HISS run on oxygen-vacancy–nitrogen complex near the interface of an amorphous Al2O3 film on amorphous InGa3Zn2O8, in the amorphous Al2O3, 0.7 Å away from interface 1 (remark: one site in one model; includes a wider rearrangement of the stack; the same calculation in HSE06 missed its lab check) finished: defect level (+2/+1) above E_V of a-InGa3Zn2O8 = 1.67 eV, defect level (+1/0) above E_V of a-InGa3Zn2O8 = 2.48 eV
TASK run on V_O defect in the interface region of a-HfO2 on a-InGa3Zn2O8, a-HfO2 side, 0.9 Å from interface 2, local coordination 2 Hf + 1 Zn (remark: one site in one model; not converged with the cell's size; a lower structure may be missing; the same calculation in HSE06 missed its lab check) finished: defect level (+2/0) above E_V of a-InGa3Zn2O8 = 2.62 eV